With r2SCAN+DMFT at 600 K, paramagnetic, we obtain for CdCr2SeS3 (space group Imm2) (double counting: following, kelvin: 600) a paramagnet's gap by DMFT of 1.6 eV, a paramagnet's largest lasting local moment along one axis by DMFT of 3.12 μB and a largest instantaneous local moment along one axis by DMFT of 3.32 μB.
Calculations on NdFe2Al (space group Pmma) with r2SCAN+DMFT at 600 K with a fixed double counting, paramagnetic (remark: 4f levels left out; 4f moments left out) yield a paramagnet's gap by DMFT of 0.0 eV, a largest instantaneous local moment along one axis by DMFT of 2.23 μB and a paramagnet's largest lasting local moment along one axis by DMFT of 1.56 μB.
Calculations on MnFe5Co6 (space group Immm) with r2SCAN+DMFT at 600 K with a fixed double counting, paramagnetic yield a paramagnet's gap by DMFT of 0.0 eV, an instantaneous local moment by DMFT of 3.483 μB and a lasting local moment by DMFT of 3.25 μB.
With r2SCAN+DMFT at 600 K with a fixed double counting, paramagnetic, we obtain for ReMn2B (space group Cmcm) a paramagnet's gap by DMFT of 0.0 eV.
With PBEsol+DMFT at 600 K with a fixed double counting, paramagnetic, we obtain for TlCr3S5 (space group C2/m) a paramagnet's gap by DMFT of 0.7 eV, a largest instantaneous local moment along one axis by DMFT of 3.32 μB and a lasting local moment by DMFT of 3.09 μB.
With r2SCAN+DMFT at 600 K with a fixed double counting, paramagnetic, we obtain for Fe8Co (space group I4/mmm) a paramagnet's gap by DMFT of 0.0 eV, a largest instantaneous local moment along one axis by DMFT of 2.41 μB and a paramagnet's largest lasting local moment along one axis by DMFT of 1.92 μB.
Calculations on CrZrN2 (space group Pnma) (double counting: following, bands: r2scan, kelvin: 600) with r2SCAN+DMFT at 600 K, paramagnetic yield a paramagnet's gap by DMFT of 0.0 eV, a paramagnet's largest lasting local moment along one axis by DMFT of 1.30 μB and a largest instantaneous local moment along one axis by DMFT of 2.261 μB.
With r2SCAN+DMFT at 600 K with a fixed double counting, paramagnetic, we obtain for Heusler Co2FeGe a paramagnet's gap by DMFT of 0.0 eV, a largest instantaneous local moment along one axis by DMFT of 2.76 μB and a paramagnet's largest lasting local moment along one axis by DMFT of 2.56 μB.
With r2SCAN+DMFT at 600 K, paramagnetic, we obtain for Mo4N3 (space group P63/mmc) (double counting: following, bands: r2scan, kelvin: 600) a paramagnet's gap by DMFT of 0.0 eV, a mass enhancement by DMFT of 1.10, an electronic heat capacity coefficient γ by DMFT, per formula unit of 8.2 mJ/(mol K²), a lasting local moment by DMFT of 0.09 μB and an instantaneous local moment by DMFT of 1.696 μB.
Calculations on Fe3Ni (space group Cmmm) with PBEsol+DMFT at 600 K with a fixed double counting, paramagnetic yield a paramagnet's gap by DMFT of 0.0 eV, a largest instantaneous local moment along one axis by DMFT of 2.47 μB and a lasting local moment by DMFT of 2.01 μB.
With PBEsol+DMFT at 600 K with a fixed double counting, paramagnetic, we obtain for FeAu3 (space group P4/mmm) a paramagnet's gap by DMFT of 0.0 eV, a largest instantaneous local moment along one axis by DMFT of 2.91 μB and a lasting local moment by DMFT of 2.84 μB.